amorphous SiO$_{2}$ surface carrying 4.1 × 10¹⁴ OH/cm², band of the N-C stretch of CH2 bonded to C and N (mixed with the N-C stretch of CH3 bonded to N; C-C stretch of CH3 bonded to C; the 2nd highest in wavenumber of 3 such; one mode per cell) at the reacting site before the step O-H* + O-Hf(NEtMe)3* → (O)2Hf(NEtMe)2* + HNEtMe (earlier: Hf(NEtMe)4 binds at O-H and loses NEtMe as HNEtMe), 1.5 nm² per periodic cell by rev-vdW-DF2 (remark: not checked against measurements; one small patch, and a learned potential made the glass) -> IR band intensity per simulation cell (electric field along the surface normal) 0.4 km/mol